We ran r2SCAN+rVV10 on H2 adsorbed on hydroxylated monoclinic ZrO2(-111) (4.5 bridging OH per nm²) bearing the product of O-H* + MoOCl4 → O-MoOCl3* + HCl (lateral cell area: 1.33 nm²) and found that its change in the cell's dipole moment on adsorption (positive if its positive end points outward) is 0.03 e Å, its zero-point correction to the adsorption energy is 0.10 eV and its harmonic entropy of adsorption (250 °C, 1 bar) is -96 J/(mol K).
We ran r2SCAN+rVV10 on dicobalt hexacarbonyl tert-butylacetylene adsorbed on amorphous Si3N4 with 4.3 NH2 and 4.3 NH per 100 Å² of surface (lateral cell area: 1.16 nm²) (remark: a lower, reacted state exists; one patch of a glass that a learned potential made; the slab has a lower form) and found that its change in the cell's dipole moment on adsorption (positive if its positive end points outward) is -0.35 e Å, its zero-point correction to the adsorption energy is 0.02 eV and its harmonic entropy of adsorption (250 °C, 1 bar) is -209 J/(mol K).
When H2 adsorbed on a full inhibitor layer of N,N-dimethylaniline (bound by PhNMe2 → C8H10N* + ½ H2; 1.9 per nm²) on bare Ru(0001) (1.57 nm² cell) is calculated with r2SCAN+rVV10, the change in the cell's dipole moment on adsorption (positive if its positive end points outward) is -0.01 e Å, the change in work function on adsorption is 0.02 eV, the zero-point correction to the adsorption energy is 0.08 eV and the harmonic entropy of adsorption (250 °C, 1 bar) is -97 J/(mol K).
When bis(cyclopentadienyl)ruthenium adsorbed on fluorine-functionalized amorphous HfO2 at a coverage of 6.7 F/nm² (lateral cell area: 1.19 nm²) is calculated with r2SCAN+rVV10 (remark: one patch of a glass that a learned potential made; the slab has a lower form), the change in the cell's dipole moment on adsorption (positive if its positive end points outward) is 0.62 e Å, the zero-point correction to the adsorption energy is 0.04 eV and the harmonic entropy of adsorption (250 °C, 1 bar) is -168 J/(mol K).
When tris(tert-butoxy)(hydroxy)silane adsorbed on pristine Cu(111) (lateral cell area: 1.48 nm²) is calculated with r2SCAN+rVV10, the change in the cell's dipole moment on adsorption (positive if its positive end points outward) is 0.86 e Å, the change in work function on adsorption is -1.05 eV, the zero-point correction to the adsorption energy is -0.04 eV and the harmonic entropy of adsorption (250 °C, 1 bar) is -199 J/(mol K).
We ran r2SCAN+rVV10 on tetrakis(ethylmethylamido)hafnium adsorbed on pristine Co(0001) (lateral cell area: 1.47 nm²) and found that its change in the cell's dipole moment on adsorption (positive if its positive end points outward) is 1.26 e Å, its change in work function on adsorption is -1.54 eV, its zero-point correction to the adsorption energy is 0.07 eV and its harmonic entropy of adsorption (250 °C, 1 bar) is -301 J/(mol K).
We ran r2SCAN+rVV10 on H2 adsorbed on a full inhibitor layer of 2,2,6,6-tetramethyl-3,5-heptanedione (enol) (bound by Hthd → C11H19O2* + ½ H2; 1.3 per nm²) on pristine Mo(110) (lateral cell area: 1.54 nm²) (remark: a bond of the adsorbed molecule is much longer than in the gas) and found that its change in the cell's dipole moment on adsorption (positive if its positive end points outward) is 0.03 e Å, its change in work function on adsorption is -0.04 eV, its zero-point correction to the adsorption energy is 0.06 eV and its harmonic entropy of adsorption (250 °C, 1 bar) is -106 J/(mol K).
When H2 adsorbed on amorphous SiO2 with 4.1 OH per nm², carrying the product of O-H* + Mo(MeCp)(CO)2(NO) → O-Mo(CO)2(NO)* + MeCpH (1.45 nm² cell) is calculated with r2SCAN+rVV10 (remark: one patch of a glass that a learned potential made; the slab has a lower form), the change in the cell's dipole moment on adsorption (positive if its positive end points outward) is 0.12 e Å, the zero-point correction to the adsorption energy is 0.14 eV and the harmonic entropy of adsorption (250 °C, 1 bar) is -112 J/(mol K).
When MoO2Cl2 adsorbed on Si-OH/Ge-H-terminated Si0.5Ge0.5(100), every dimer having OH on its Si and H on its Ge, on alternate sides of the row (lateral cell area: 1.22 nm²) is calculated with r2SCAN+rVV10 (remark: a lower, reacted state exists; one random arrangement of the alloy), the change in the cell's dipole moment on adsorption (positive if its positive end points outward) is -0.31 e Å, the zero-point correction to the adsorption energy is 0.05 eV and the harmonic entropy of adsorption (250 °C, 1 bar) is -185 J/(mol K).
When H2 adsorbed on disordered RuO2 layer on Ru(0001), with 3.8 OH per nm² (a model of ruthenium's native oxide), carrying the product of O-H* + MoF6 → O-MoF5* + HF (1.57 nm² cell) is calculated with r2SCAN+rVV10 (remark: one patch of a glass that a learned potential made; the precursor's own reaction is doubtful), the change in the cell's dipole moment on adsorption (positive if its positive end points outward) is 0.07 e Å, the change in work function on adsorption is -0.08 eV, the zero-point correction to the adsorption energy is 0.08 eV and the harmonic entropy of adsorption (250 °C, 1 bar) is -90 J/(mol K).